Calculated properties

We ran GW (G0W0 from PBEsol) on the strontium cadmium fluoride SrCdF4 [R-3m, No. 166] and found that its calculated VBM–CBM gap is 6.99 eV. When InGa2Al2P5 [Imm2] (-2.4% biaxial strain in the (010) plane) is calculated with HSE, the calculated VBM–CBM gap is 1.80 eV. We ran HSE on ZrSiC2 [P63mc, No. 186] (+2% biaxial strain in the (0001) plane) and found that its calculated VBM–CBM gap is 1.63 eV. When HfCaO2S [P4/mmm, No. 123] (at 9 GPa) is calculated with GW (G0W0 from PBE), the calculated VBM–CBM gap is 3.56 eV.